First-principles data

Crystal; Space group; Theory; Remark; Enthalpy of formation [eV/atom]
Ti5NbAl6; Immm, orthorhombic; PET-OMat-S (machine-learned potential); -; -0.41
Ca4TeSF4; Cmmm, orthorhombic; mBEEF; -; -3.27
Zr6AlGaSe2; Amm2; DFT-HSE06; -; -0.82
CsRb3Sc4S8; R3m, rhombohedral; DFT-PBEsol; -; -1.77
SrCo2Ga2; P4/nmm, tetragonal; DFT-PBEsol; -; -0.17
TaMn5; Cmmm, orthorhombic; PET-OMat-S (machine-learned potential); -; 0.01
Mn3Ru2CoAs3; Amm2, orthorhombic; r2SCAN+rVV10; doubtful: it includes the strain energy of another functional's geometry; -0.37
SrCa3Rh2Ag2N2; Fmmm, orthorhombic; DFT-PBEsol; -; -0.55
PbMn2Br6; C2/m, monoclinic; r2SCAN+D3(BJ); -; -1.36
AlIn2Ga3PAs5; R3, rhombohedral; rSCAN; -; -0.44
Bi3As5Se12; Pm, monoclinic; DFT-r2SCAN; -; -0.19
NiMo3Al2B4; Cm; RPA@r2SCAN; -; -0.31
Y5AuTe4; I4/m, tetragonal; DFT-r2SCAN; -; -1.47
Li3PS4 (lithium thiophosphate); I-42m, tetragonal; MACE-MPA-0 (machine-learned potential); -; -0.94
Sc2SiGeO7; Imma, orthorhombic; SevenNet-l3i5 (machine-learned potential); -; -2.79
NbCr2S6; C2/m, monoclinic; rev-vdW-DF2; -; -0.87
HfRhNiSn; F-43m, cubic; DFT-r2SCAN; -; -0.62
MgBe7C4; P-43m; r2SCAN+D3(BJ); -; -0.08
CsKLi2TiSe4; P2, monoclinic; SCAN; doubtful: it includes the strain energy of another functional's geometry; -1.46
Co2NiCu2; I4mm, tetragonal; vdW-DF-cx; doubtful: it includes the strain energy of another functional's geometry; 0.12
MgCd3O4; Pmmm, orthorhombic; DFT-HSE06; doubtful: it includes the strain energy of another functional's geometry; -1.43
Nb4Ru; C2/m, monoclinic; DFT-r2SCAN; -; -0.15
Hf6VZn5; Cmmm; DFT-PBEsol; -; -0.16
NbRh2Al; P4/mmm, tetragonal; r2SCAN+rVV10; doubtful: it includes the strain energy of another functional's geometry; -0.82